Sn-doped SrZrO₃ perovskite (2 Sn replacing Zr per 8 f.u.), one quasi-random atomic arrangement, vanishing stress tensor, symmetry P21/m, pseudo-cubic axes a, b, c from shortest to longest; PBEsol on r2SCAN+rVV10 geometries (remark: not checked against measurements); mean Zr Born charge Z* parallel to a 5.95 e; bb component of the Born effective charge tensor averaged over Zr sites 5.80 e; Born effective charge along c averaged over all Zr ions 5.77 e; mean O Born charge Z* parallel to a -2.67 e; bb component of the Born effective charge tensor averaged over O sites -2.67 e; Born effective charge along c averaged over all O ions -2.67 e